Simulation summary

A substitutional S impurity at the N site (S(N)) (site 4 of 6) in In2GaAl3N6 (indium gallium aluminum nitride) (P3m1, trigonal) (site fraction 1/18) was studied in r2SCAN+D3(BJ)-ATM (remark: doubtful: it includes the strain energy of another functional's geometry), where its substitution energy equals 2.0 eV.